Computed values

[r²SCAN] amorphous LaAlO3 with one added Ga atom, charge state q = +3, lowest-energy site per supercell, averaged over supercells (remark: a learned potential made the glass): Bader effective charge of Ga, positive for electron loss = 1.90 e, net magnetic moment (spin) = 0.0 Bohr magnetons